Calculated properties

formula  symmetry  system  functional  remark  result
amorphous mixed oxide of indium, gallium and zinc in the atomic proportions 2:1:1  -  O atom (bonded to 3 In and 1 Zn; 2.94 Å from the defect) at an O vacancy holding one H (charge -1; as H on metal; the missing O was bonded to 3 In and 1 Zn; nearest metals In at 2.0 Å, In at 2.1 Å, Zn at 2.3 Å, In at 2.5 Å and Zn at 3.3 Å)  r2SCAN  such values missed their lab check; a learned potential made the glass; it may ionize in a larger cell; metals trap two of the electrons, and in HSE06 such forms are almost never as stable as charge +1; includes a lasting rearrangement of the glass  ¹⁷O NMR quadrupolar coupling parameter C_Q -2.17 MHz; quadrupolar asymmetry parameter η$_Q$ 0.77
N adatom on NH$_2$/H-terminated Si(100)-(2×1) (one of each per dimer, all NH$_2$ on the same side of the row)  -  areal density of adsorbates: 0.85 nm⁻²  RPBE-D3//r2SCAN+rVV10  not checked against measurements; the gap nearly closes, so it's sensitive to the cell and method; a bond of the surface opens  adsorption energy (negative if bound) -5.00 eV; adsorption energy relative to ½ N$_2$ 0.06 eV
SiH$_2$OC(CF$_3$)(CHC(CF$_3$)(O))* on Ru(0001)  -  -  r2SCAN+rVV10//rev-vdW-DF2  the same calculation in rev-vdW-DF2 missed its lab check  formation energy against H$_2$O(g), CH$_4$(g), SiH$_4$(g), HF(g) and H$_2$(g) 5.62 eV
gaseous SnMe3(NEt2)  -  name: (diethylamido)trimethyltin  B2GP-PLYP-D3(BJ)//ωB97X-D3(BJ)  not checked against measurements  vertical ionization potential 7.42 eV; adiabatic ionization energy 6.86 eV
cubic diamond (C)  -  substitutional Mn, charge state -1, free-carrier scattering neglected, defect concentration 1 × 10²⁰ cm⁻³  r2SCAN + T-matrix and Boltzmann transport  this method missed its lab check on dopants that give free carriers  average inverse relaxation time for phonon-defect scattering at 4 THz (force-constant change ΔK only) 0.19 ns⁻¹; average inverse relaxation time for phonon-defect scattering at 6 THz (force-constant change ΔK only) 0.97 ns⁻¹; average inverse relaxation time for phonon-defect scattering at 8 THz (force-constant change ΔK only) 3.2 ns⁻¹; average inverse relaxation time for phonon-defect scattering at 12 THz (force-constant change ΔK only) 23 ns⁻¹; average inverse relaxation time for phonon-defect scattering at 16 THz (force-constant change ΔK only) 200 ns⁻¹; average inverse relaxation time for phonon-defect scattering at 24 THz (force-constant change ΔK only) 95 ns⁻¹
clean GaAs (110)  -  reaction PH3(g) → PH2* + H* (dissociative adsorption; PH2 goes to the Ga atom and H to the As atom) at two bonded surface atoms (bare Ga and bare As), 1.35 nm² slab cell  r2SCAN+rVV10  this method missed its lab check on barriers  transition-state energy relative to the adsorbed state 1.38 eV; transition state energy with respect to the isolated reactants 0.56 eV; reverse activation barrier E$_a$(rev) 1.11 eV
isolated system of one neutral argon atom and one neutral copper atom  -  ΔE = E$_{pair}$ − ΣE_atom, lowest electronic state identified  scalar-relativistic LDA  not checked against measurements  energy relative to the separated atoms at R = 1.1 Å 43.39 eV; energy relative to the separated atoms at R = 1.2 Å 27.59 eV; energy relative to the separated atoms at R = 1.3 Å 17.26 eV; energy relative to the separated atoms at R = 1.4 Å 10.59 eV; energy relative to the separated atoms at R = 1.5 Å 6.363 eV; energy relative to the separated atoms at R = 1.6 Å 3.731 eV
amorphous mixed oxide of indium, gallium and zinc in the atomic proportions 2:1:2  -  O atom (bonded to 3 In and 1 Ga at 1.94 to 2.49 Å), undefected host, quenched structure no. 2  HSE06 on r2SCAN geometries  such values missed their lab check; a learned potential made the glass  ¹⁷O NMR quadrupolar coupling parameter C_Q 2.88 MHz
reaction Mo((CH3)3CN)2(N(CH3)2)2* → Mo((CH3)3CN)2(N(CH3)2)* + N(CH3)2* on Mo(321)  -  -  rev-vdW-DF2  -  transition-state Mo–N bond length for the bond being broken 2.86 Å; abs(ν$_{imag}$) at the TS, rigid slab 32 1/cm; net adsorbate charge at the transition state from Bader analysis -2.07 e; ZPE correction to the forward barrier -0.03 eV
amorphous InGaZnO4 of low density (4.75 g/cm³)  -  O atom (neighbours Ga at 1.89 Å (which has 4 O), Ga at 1.91 Å (4 O), Zn at 1.95 Å (4 O); 2.12 Å from the defect) at an O vacancy (charge +2; the missing O was bonded to 2 In and 1 Ga; nearest metals Ga at 2.0 Å, In at 2.4 Å, Zn at 2.8 Å, Ga at 2.8 Å and In at 2.8 Å)  LAK on r2SCAN geometries  such values missed their lab check; a learned potential made the glass; includes a lasting rearrangement of the glass  ¹⁷O NMR quadrupolar coupling parameter C_Q -5.44 MHz; quadrupolar asymmetry parameter η$_Q$ 0.79
gaseous CH3I  -  name: iodomethane  ωB97M-V//ωB97X-D3(BJ)  not checked against measurements  adiabatic EA (anion relaxes to weakly associated fragments) 0.72 eV; VDE of the anion (dissociated into weakly bound fragments) 3.03 eV
boron- and yttrium-codoped wurtzite AlN, with 16.7% and 16.7% of cation sites occupied, respectively  -  fully relaxed Al$_{32}$B$_8$Y$_8$N$_{48}$ supercell, one special quasi-random structure  r2SCAN+rVV10  -  volume per cation 21.83 Å^3; ratio of the c to the a lattice parameter 1.513; mean internal coordinate u 0.3858
an O vacancy in amorphous In-Ga oxide (In:Ga = 3:1)  -  mean over sites  HSE06 (relaxed in HSE06)  a learned potential made the glass; not checked against measurements; the RPA puts such levels lower in energy; leaves out sites that trap nothing, so probably too deep for the whole film; some of its traps are shallow in r2SCAN, and may ionise in a larger cell  (0/2+) CTL below the CBM -0.38 eV; E$_c$ − E(+2/0), both charge states taken after any downhill hop -0.60 eV; E$_C$ − ε(+2/0), both charge states at one site -0.17 eV
ditungsten carbide (W$_2$C)  P$\bar{3}$1m, no. 162  substitutional Ru impurity at the W site (Ru$_{\mathrm{W}}$), chemical potentials bounded by the elemental phases or spontaneous vacancy formation, competing compounds not considered  optB86b-vdW on r2SCAN geometries  not checked against measurements  defect formation energy of dissolved Ru, W-rich chemical potentials, bulk Ru reference 0.63 eV; defect formation energy of dissolved Ru, C-rich chemical potentials, bulk Ru reference 0.55 eV
otherwise H-saturated 4H-SiC(11$\bar{2}$0)  -  reaction SiH2Cl2(g) → SiHCl2* + H* (dissociative adsorption; SiHCl2 goes to the C atom and H to the Si atom) at two bonded surface atoms (bare Si and bare C), 1.07 nm² slab cell  transition-state theory on ωB97M-V//r2SCAN+rVV10  r2SCAN+rVV10 missed its lab check on barriers  lg(r/s⁻¹) per free surface site, gas → TS, 1 Torr, 1100 °C 2.4; lg(r/s⁻¹) per free surface site, gas → TS, 1 Torr, 1350 °C 2.3; lg(r/s⁻¹) per free surface site, gas → TS, 1 Torr, 1600 °C 2.2; base-10 logarithm of the rate constant (s⁻¹) at 1100 °C, with the adsorbed state as the initial state 11.4; base-10 logarithm of the rate constant (s⁻¹) at 1350 °C, with the adsorbed state as the initial state 11.5; base-10 logarithm of the rate constant (s⁻¹) at 1600 °C, with the adsorbed state as the initial state 11.6
gas-phase ion-pair formation e⁻ + TiCl(OMe)3 → Ti(OMe)3⁺ + Cl⁻ + e⁻  -  -  r2SCAN-D4//ωB97X-D3(BJ)  not checked against measurements  thermochemical threshold E$_{th}$(0 K) 7.39 eV
Pca2₁ HfO$_2$ with 3.12% Sr on cation sites, compensated by vacancies on 1.56% of O sites  -  coherently strained (001) film, -1% biaxial, disorder represented by one Hf$_{31}$SrO$_{63}$ quasirandom cell, single ferroelectric domain, 1-axis long, 3-axis parallel to the fluorite-referenced polarization  r2SCAN  not checked against measurements  elastic constant C$_{44}$ 95 GPa; elastic constant C$_{55}$ 92 GPa; elastic constant C$_{66}$ 132 GPa
4H-SiC (P63mc) with Te on 0.781% of the Si sites (3.8×10²⁰ cm⁻³)  -  periodic array of neutral dopants, site beside 4 C (hexagonal), at the undoped r2SCAN lattice, site symmetry 3m, no spin-orbit coupling  TASK on r2SCAN geometries  not checked against measurements; another form is close in energy, and other methods may prefer it  impurity potential seen by electrons 0.00 eV from E$_C$ at a crystal momentum transfer of 1.18 Å⁻¹ (rms matrix element × V$_{cell}$) 62 eV Å³
gaseous Nb(OH)3⁻  -  doublet, anion of: trihydroxoniobium  ωB97M-V//ωB97X-D3(BJ)  -  quartet–doublet electronic energy gap (E$_Q$ − E$_D$) 0.16 eV
monoclinic (P21/c) HfO$_2$ with La on 6.25% and Al on 6.25% of cation sites and compensating vacancies on 3.12% of O sites  -  fully relaxed Hf$_{28}$La$_2$Al$_2$O$_{62}$ supercell, one special quasi-random structure  HSE06  not checked against measurements  mean high-frequency relative permittivity 4.16
w-Zn$_{0.67}$Mg$_{0.33}$O with Na at 4.17% of the metal sites and charge-balancing vacancies at 2.08% of the O sites  -  fully relaxed Zn$_{30}$Mg$_{16}$Na$_2$O$_{47}$ supercell, one special quasi-random structure  PBEsol  not checked against measurements  unit-cell parameter a 3.266 Å; c-axis lattice parameter 5.185 Å
Os  P63/mmc  Zn on Os's site at the I2 stacking fault on (0001)  PBEsol on r2SCAN geometries  not checked against measurements; the reference site may not be converged  segregation energy at the site closest to the fault plane (negative = bound) -0.539 eV
second transition state in the aqueous cleavage of the Si-Si bond of Si(OH)-Si under the dimer of a nine-atom cage cut from Si(100) and capped with H (a cluster model of silicon) by OH⁻  -  3 further explicit waters, etchant at 1 mol/L, associative path; at this point: Si-Si breaks  B3LYP-D4/C-PCM  -  Si–Si distance to the leaving group 3.081 Å; absolute value of the imaginary frequency 76 1/cm
clean NiSi(010) slab (Miller indices referred to the Pnma cell with b shortest)  -  Cl atom (in Cl2Sn; bonded to Sn, and to Ni of the surface) of reacted SnCl4 (split into Cl2Sn (on Ni and Si) and 2 × Cl (on Si)), adsorbed at an areal density of 0.89/nm²  r2SCAN ΔSCF on r2SCAN+rVV10 geometries  not checked against measurements; the thin slab distorts; the surface is metastable, as it has a lower form; other products may be lower  ΔBE(Cl 2p3/2) vs. Cl bonded to Sn in SnCl$_4$(g) (adsorbate-free surface work function Φ added) -3.55 eV; initial-state contribution to the chlorine 2p3/2 chemical shift from chlorine bonded to tin in SnCl$_4$ vapour, corrected by adding the adsorbate-free substrate's work function -1.09 eV; final-state contribution to the Cl 2p3/2 core-level shift relative to Cl bonded to Sn in gas-phase SnCl$_4$, with the work function of the adsorbate-free surface added -2.46 eV